Computed values

At the r²SCAN level, an O atom (bonded to 4 In; 3.83 Å from the defect) at interstitial H (charge +1; as a hydroxyl; nearest metals In at 2.4 Å, In at 2.7 Å, In at 2.8 Å, In at 2.9 Å and In at 3.7 Å) in amorphous In$_2$O$_3$ (a-In$_2$O$_3$) (remark: not checked against measurements; a learned potential made the glass; without the cell's charged background, about 0.2 eV higher per unit of positive charge; with the core hole its sign may differ) shows an initial-state contribution to the O 1s binding energy shift from the average over O atoms in the defect-free film of 0.46 eV and an initial-state oxygen 1s core-electron binding energy minus that of the same atom without the defect of 0.06 eV.
At the r²SCAN level, an O atom (bonded to 1 In and 2 Zn; 3.16 Å from the defect) at an O vacancy holding one H (charge +1; as H on metal; the missing O was bonded to 2 In, 1 Ga and 1 Zn; nearest metals Ga at 1.9 Å, In at 2.3 Å, Zn at 2.5 Å, In at 2.7 Å and In at 3.9 Å) in amorphous mixed oxide of indium, gallium and zinc in the atomic proportions 4:1:1 (remark: not checked against measurements; a learned potential made the glass; without the cell's charged background, about 0.2 eV higher per unit of positive charge; with the core hole its sign may differ) shows an initial-state contribution to the O 1s binding energy shift from the average over O atoms in the defect-free film of -0.30 eV and an initial-state oxygen 1s core-electron binding energy minus that of the same atom without the defect of 0.34 eV.
At the r²SCAN level, an O atom (bonded to 1 In and 3 Zn; 3.00 Å from the defect) at an O vacancy holding two H (charge 0; as two H on metals; the missing O was bonded to 2 In and 2 Zn; nearest metals In at 2.0 Å, Zn at 2.1 Å, Zn at 2.2 Å, In at 2.9 Å and Ga at 3.1 Å) in amorphous mixed oxide of indium, gallium and zinc in the atomic proportions 1:1:4 (remark: not checked against measurements; a learned potential made the glass; with the core hole its sign may differ) shows an initial-state contribution to the O 1s binding energy shift from the average over O atoms in the defect-free film of 0.45 eV and an initial-state oxygen 1s core-electron binding energy minus that of the same atom without the defect of 0.21 eV.
According to r²SCAN, an O atom (bonded to 3 In; 3.62 Å from the defect) at interstitial H (charge -1; as a hydroxyl; nearest metals In at 2.6 Å, Ga at 2.8 Å, In at 2.9 Å, Ga at 3.0 Å and In at 3.1 Å) in amorphous In-Ga-Zn oxide (In:Ga:Zn = 2:3:1) (remark: not checked against measurements; a learned potential made the glass; metals trap two of the electrons, and in HSE06 such forms are almost never as stable as charge +1; includes a lasting rearrangement of the glass; without the cell's charged background, about 0.2 eV higher per unit of positive charge; with the core hole its sign may differ) has an initial-state contribution to the O 1s binding energy shift from the average over O atoms in the defect-free film of -0.42 eV and an initial-state oxygen 1s core-electron binding energy minus that of the same atom without the defect of 0.02 eV.
At the r²SCAN level, an O atom (bonded to 1 Ga and 2 Zn; 3.05 Å from the defect) at an O vacancy with one H 4.0 Å away (charge -1; as H on metal; the missing O was bonded to 2 Ga and 2 Zn; the metals nearest to the vacant site are Ga at 1.3 Å, Zn at 1.8 Å, Zn at 2.1 Å, Zn at 3.2 Å and Zn at 3.4 Å) in amorphous GaZnO_x (Ga/Zn = 1/1) (remark: not checked against measurements; a learned potential made the glass; metals trap two of the electrons; without the cell's charged background, about 0.2 eV higher per unit of positive charge; with the core hole its sign may differ) shows an initial-state contribution to the O 1s binding energy shift from the average over O atoms in the defect-free film of -0.49 eV and an initial-state oxygen 1s core-electron binding energy minus that of the same atom without the defect of -0.01 eV.
At the r²SCAN level, an O atom (bonded to 3 In; 3.34 Å from the defect) at an O vacancy holding two H (charge 0; as two H on metals; the missing O was bonded to 3 In; nearest metals In at 1.8 Å, In at 2.3 Å, In at 2.4 Å, In at 3.1 Å and In at 3.3 Å) in amorphous InZnO_x (In/Zn = 5/1) (remark: not checked against measurements; a learned potential made the glass; with the core hole its sign may differ) shows an initial-state contribution to the O 1s binding energy shift from the average over O atoms in the defect-free film of -0.49 eV and an initial-state oxygen 1s core-electron binding energy minus that of the same atom without the defect of -0.05 eV.
At the r²SCAN level, an O atom (bonded to 1 In and 2 Ga; to 1 In and 3 Ga without the defect; 1.57 Å from the defect) at an O vacancy (charge +2; the missing O was bonded to 3 Ga; nearest metals Ga at 2.2 Å, Ga at 2.2 Å, Ga at 2.8 Å, Ga at 2.9 Å and Ga at 3.5 Å) in amorphous InGaO_x (In/Ga = 1/1) (remark: not checked against measurements; a learned potential made the glass; without the cell's charged background, about 0.2 eV higher per unit of positive charge; with the core hole its sign may differ) shows an initial-state contribution to the O 1s binding energy shift from the average over O atoms in the defect-free film of 1.18 eV and an initial-state oxygen 1s core-electron binding energy minus that of the same atom without the defect of 0.55 eV.
According to r²SCAN, an O atom (bonded to 1 In, 1 Ga and 1 Zn; 3.24 Å from the defect) at an O vacancy (charge 0; the missing O was bonded to 1 In and 2 Ga; nearest metals Ga at 1.6 Å, In at 1.9 Å, Ga at 2.4 Å, Zn at 2.8 Å and In at 3.6 Å) in amorphous mixed oxide of indium, gallium and zinc in the atomic proportions 1:2:1 (remark: not checked against measurements; a learned potential made the glass; with the core hole its sign may differ) has an initial-state contribution to the O 1s binding energy shift from the average over O atoms in the defect-free film of 0.47 eV and an initial-state oxygen 1s core-electron binding energy minus that of the same atom without the defect of 0.26 eV.
According to r²SCAN, an O vacancy holding two H (charge +2) in amorphous mixed oxide of indium, gallium and zinc in the atomic proportions 10:1:1 (remark: not checked against measurements; a learned potential made the glass; without the cell's charged background, about 0.2 eV higher per unit of positive charge; with the core hole its sign may differ; some sites include a lasting rearrangement of the glass) has a mean of 7 per-site averages of the initial-state O 1s XPS binding energy shift for non-hydroxyl oxygen within 4 Å of the defect, with respect to the same atoms in its absence of 0.14 eV, an initial-state O 1s core-electron binding energy shift (ΔCEBE) from the same atoms in the defect-free host, averaged over non-hydroxyl O within 4 Å of the defect, minimum of 7 sites sampled of 0.04 eV and an initial-state ΔE$_B$(O 1s) (mean for non-hydroxyl O within 4 Å of the defect, referenced to the same atoms in the defect-free cell, highest of 7 sites) of 0.21 eV.
According to r²SCAN, an O atom (bonded to 3 In and 1 Zn; 3.20 Å from the defect) at an O vacancy holding two H (charge 0; as two H on metals; the missing O was bonded to 4 In; nearest metals In at 1.9 Å, In at 2.1 Å, In at 2.4 Å, In at 2.6 Å and In at 3.4 Å) in amorphous InZnO_x (In/Zn = 2/1) (remark: not checked against measurements; a learned potential made the glass; with the core hole its sign may differ) has an initial-state contribution to the O 1s binding energy shift from the average over O atoms in the defect-free film of -0.10 eV and an initial-state oxygen 1s core-electron binding energy minus that of the same atom without the defect of -0.07 eV.
At the r²SCAN level, an O atom (bonded to 1 In and 2 Ga; 3.01 Å from the defect) at an O vacancy holding one H (charge -1; as H on metal; the missing O was bonded to 2 In and 1 Zn; nearest metals In at 1.5 Å, In at 1.8 Å, Zn at 2.1 Å, Ga at 3.3 Å and Zn at 3.5 Å) in low-density amorphous InGaZnO$_4$ (5.24 g/cm³) (remark: not checked against measurements; a learned potential made the glass; it may ionize in a larger cell; metals trap two of the electrons, and in HSE06 such forms are almost never as stable as charge +1; without the cell's charged background, about 0.2 eV higher per unit of positive charge; with the core hole its sign may differ) shows an initial-state contribution to the O 1s binding energy shift from the average over O atoms in the defect-free film of -0.07 eV and an initial-state oxygen 1s core-electron binding energy minus that of the same atom without the defect of -0.04 eV.
At the r²SCAN level, an O atom (bonded to 1 In, 1 Ga and 1 Zn; 2.86 Å from the defect) at interstitial H (charge -1; as H on metal; nearest metals Zn at 1.6 Å, In at 1.9 Å, Ga at 3.4 Å, Zn at 3.5 Å and Zn at 3.5 Å) in amorphous mixed oxide of indium, gallium and zinc in the atomic proportions 2:1:2 (remark: not checked against measurements; a learned potential made the glass; usually not the lowest form at this charge; without the cell's charged background, about 0.2 eV higher per unit of positive charge; with the core hole its sign may differ) shows an initial-state contribution to the O 1s binding energy shift from the average over O atoms in the defect-free film of -0.19 eV and an initial-state oxygen 1s core-electron binding energy minus that of the same atom without the defect of 0.07 eV.
According to r²SCAN, an O atom (bonded to 4 In; 3.55 Å from the defect) at an O vacancy (charge +2; the missing O was bonded to 4 In; nearest metals In at 2.1 Å, In at 2.2 Å, In at 2.4 Å, In at 2.6 Å and In at 3.5 Å) in amorphous InGaO_x (In/Ga = 3/1) (remark: not checked against measurements; a learned potential made the glass; the structure isn't a minimum in HSE06; without the cell's charged background, about 0.2 eV higher per unit of positive charge; with the core hole its sign may differ) has an initial-state contribution to the O 1s binding energy shift from the average over O atoms in the defect-free film of -0.18 eV and an initial-state oxygen 1s core-electron binding energy minus that of the same atom without the defect of -0.09 eV.
At the r²SCAN level, an O atom (bonded to 2 In and 1 Ga; 2.66 Å from the defect) at interstitial H (charge -1; as a hydroxyl; nearest metals Ga at 2.4 Å, Ga at 2.4 Å, Ga at 2.5 Å, In at 2.6 Å and Ga at 3.1 Å) in amorphous InGaO_x (In/Ga = 1/2) (remark: not checked against measurements; a learned potential made the glass; metals trap two of the electrons, and in HSE06 such forms are almost never as stable as charge +1; includes a lasting rearrangement of the glass; without the cell's charged background, about 0.2 eV higher per unit of positive charge; with the core hole its sign may differ) shows an initial-state contribution to the O 1s binding energy shift from the average over O atoms in the defect-free film of -0.28 eV and an initial-state oxygen 1s core-electron binding energy minus that of the same atom without the defect of 0.05 eV.
At the r²SCAN level, an O atom (bonded to 3 Ga; 3.93 Å from the defect) at interstitial H (charge -1; as a hydroxyl; nearest metals Ga at 2.3 Å, Ga at 2.3 Å, Ga at 2.4 Å, Ga at 2.5 Å and Ga at 2.9 Å) in amorphous Ga$_2$O$_3$ (a-Ga$_2$O$_3$) (remark: not checked against measurements; a learned potential made the glass; metals trap two of the electrons; includes a lasting rearrangement of the glass; without the cell's charged background, about 0.2 eV higher per unit of positive charge; with the core hole its sign may differ) shows an initial-state contribution to the O 1s binding energy shift from the average over O atoms in the defect-free film of 0.24 eV and an initial-state oxygen 1s core-electron binding energy minus that of the same atom without the defect of 0.34 eV.
According to r²SCAN, an O atom (bonded to 1 In, 1 Ga and 1 Zn; 3.38 Å from the defect) at an O vacancy (charge +2; the missing O was bonded to 1 In, 1 Ga and 1 Zn; nearest metals Ga at 2.1 Å, Zn at 2.1 Å, In at 2.2 Å, Ga at 3.1 Å and Ga at 3.3 Å) in amorphous mixed oxide of indium, gallium and zinc in the atomic proportions 3:2:1 (remark: not checked against measurements; a learned potential made the glass; without the cell's charged background, about 0.2 eV higher per unit of positive charge; with the core hole its sign may differ) has an initial-state contribution to the O 1s binding energy shift from the average over O atoms in the defect-free film of 0.38 eV and an initial-state oxygen 1s core-electron binding energy minus that of the same atom without the defect of -0.01 eV.
At the r²SCAN level, an O atom (bonded to 1 In and 2 Ga; 2.72 Å from the defect) at an O vacancy holding one H (charge -1; as H on metal; the missing O was bonded to 1 In and 2 Ga; nearest metals Ga at 1.8 Å, Ga at 2.0 Å, In at 2.5 Å, Zn at 3.3 Å and Ga at 3.4 Å) in amorphous mixed oxide of indium, gallium and zinc in the atomic proportions 1:4:1 (remark: not checked against measurements; a learned potential made the glass; it may ionize in a larger cell; metals trap two of the electrons, and in HSE06 such forms are almost never as stable as charge +1; without the cell's charged background, about 0.2 eV higher per unit of positive charge; with the core hole its sign may differ) shows an initial-state contribution to the O 1s binding energy shift from the average over O atoms in the defect-free film of 0.14 eV and an initial-state oxygen 1s core-electron binding energy minus that of the same atom without the defect of -0.12 eV.
According to r²SCAN, an O atom (bonded to 3 Ga; 2.89 Å from the defect) at an O vacancy holding one H (charge +1; as H on metal; the missing O was bonded to 1 Ga and 3 Zn; nearest metals Ga at 1.8 Å, Zn at 2.1 Å, Zn at 2.6 Å, Zn at 2.8 Å and Ga at 3.2 Å) in amorphous GaZnO_x (Ga/Zn = 1/5) (remark: not checked against measurements; a learned potential made the glass; without the cell's charged background, about 0.2 eV higher per unit of positive charge; with the core hole its sign may differ) has an initial-state contribution to the O 1s binding energy shift from the average over O atoms in the defect-free film of 0.24 eV and an initial-state oxygen 1s core-electron binding energy minus that of the same atom without the defect of -0.01 eV.
At the r²SCAN level, an O atom (bonded to 3 Ga; 3.07 Å from the defect) at an O vacancy (charge +2; the missing O was bonded to 2 Ga and 1 Zn; nearest metals Zn at 2.6 Å, Zn at 3.0 Å, Ga at 3.1 Å, Ga at 3.2 Å and Ga at 3.6 Å) in amorphous GaZnO_x (Ga/Zn = 2/1) (remark: not checked against measurements; a learned potential made the glass; without the cell's charged background, about 0.2 eV higher per unit of positive charge; with the core hole its sign may differ) shows an initial-state contribution to the O 1s binding energy shift from the average over O atoms in the defect-free film of 0.82 eV and an initial-state oxygen 1s core-electron binding energy minus that of the same atom without the defect of 0.44 eV.
At the r²SCAN level, an O atom (bonded to 3 In; 1.90 Å from the defect) at interstitial H (charge -1; as a hydroxyl; nearest metals Ga at 2.5 Å, In at 2.7 Å, In at 2.8 Å, In at 3.0 Å and In at 3.1 Å) in amorphous InGaO_x (In/Ga = 2/1) (remark: not checked against measurements; a learned potential made the glass; it may ionize in a larger cell; metals trap two of the electrons, and in HSE06 such forms are almost never as stable as charge +1; includes a lasting rearrangement of the glass; without the cell's charged background, about 0.2 eV higher per unit of positive charge; with the core hole its sign may differ) shows an initial-state contribution to the O 1s binding energy shift from the average over O atoms in the defect-free film of -0.14 eV and an initial-state oxygen 1s core-electron binding energy minus that of the same atom without the defect of 0.11 eV.
According to r²SCAN, an O atom (bonded to 1 In, 1 Ga and 2 Zn; 3.54 Å from the defect) at an O vacancy with one H 3.3 Å away (charge -1; as H on metal; the missing O was bonded to 2 In and 2 Zn; the metals nearest to the vacant site are In at 1.6 Å, Zn at 1.8 Å, Zn at 2.0 Å, Zn at 2.3 Å and Zn at 3.6 Å) in amorphous mixed oxide of indium, gallium and zinc in the atomic proportions 5:1:6 (remark: not checked against measurements; a learned potential made the glass; it may ionize in a larger cell; metals trap two of the electrons, and in HSE06 such forms are almost never as stable as charge +1; without the cell's charged background, about 0.2 eV higher per unit of positive charge; with the core hole its sign may differ) has an initial-state contribution to the O 1s binding energy shift from the average over O atoms in the defect-free film of -0.54 eV and an initial-state oxygen 1s core-electron binding energy minus that of the same atom without the defect of -0.38 eV.
At the r²SCAN level, an O atom (neighbours Ga at 1.86 Å (which has 4 O), Zn at 2.02 Å (3 O), Zn at 2.03 Å (5 O), Zn at 2.15 Å (4 O); 2.67 Å from the defect) at an O vacancy (charge 0; the missing O was bonded to 1 Ga and 3 Zn; nearest metals Zn at 1.5 Å, Ga at 1.7 Å, Zn at 2.2 Å, Zn at 2.2 Å and Zn at 3.3 Å) in amorphous GaZnO_x (Ga/Zn = 1/2) (remark: not checked against measurements; a learned potential made the glass; with the core hole its sign may differ) shows an initial-state contribution to the O 1s binding energy shift from the average over O atoms in the defect-free film of -0.09 eV and an initial-state oxygen 1s core-electron binding energy minus that of the same atom without the defect of 0.32 eV.
According to r²SCAN, an O atom (bonded to 3 Ga; 3.58 Å from the defect) at interstitial H (charge +1; as a hydroxyl; nearest metals Ga at 2.5 Å, Ga at 2.6 Å, Ga at 2.6 Å, Ga at 2.7 Å and Ga at 3.3 Å) in amorphous GaZnO_x (Ga/Zn = 5/1) (remark: not checked against measurements; a learned potential made the glass; includes a lasting rearrangement of the glass; without the cell's charged background, about 0.2 eV higher per unit of positive charge; with the core hole its sign may differ) has an initial-state contribution to the O 1s binding energy shift from the average over O atoms in the defect-free film of 0.00 eV and an initial-state oxygen 1s core-electron binding energy minus that of the same atom without the defect of 0.03 eV.
At the r²SCAN level, an O atom (bonded to 1 In, 1 Ga and 1 Zn; 3.85 Å from the defect) at an O vacancy holding one H (charge -1; as H on metal; the missing O was bonded to 1 In, 1 Ga and 2 Zn; nearest metals Ga at 1.7 Å, Zn at 1.9 Å, Zn at 1.9 Å, In at 2.6 Å and Ga at 3.2 Å) in amorphous mixed oxide of indium, gallium and zinc in the atomic proportions 4:2:3 (remark: not checked against measurements; a learned potential made the glass; metals trap two of the electrons, and in HSE06 such forms are almost never as stable as charge +1; without the cell's charged background, about 0.2 eV higher per unit of positive charge; with the core hole its sign may differ) shows an initial-state contribution to the O 1s binding energy shift from the average over O atoms in the defect-free film of -0.20 eV and an initial-state oxygen 1s core-electron binding energy minus that of the same atom without the defect of 0.01 eV.